[r²SCAN] Y₄Ru₃Au (P4/mmm), Ru-99 Moessbauer spectrometry: average Mössbauer isomer shift (IS) referenced to ruthenium metal = -0.18 mm/s
[r²SCAN] HfRuSn (P6̄2m), Ru-99 Moessbauer spectrometry: average Mössbauer isomer shift (IS) referenced to ruthenium metal = -0.33 mm/s
[r²SCAN] ZrRu3Ga2 (P4/mmm), 99Ru Mössbauer spectrum: average Mössbauer isomer shift (IS) referenced to ruthenium metal = -0.45 mm/s
[r²SCAN] Zr2VRu5B2 (P4/mbm), 99Ru Mössbauer spectrum: average Mössbauer isomer shift (IS) referenced to ruthenium metal = -0.10 mm/s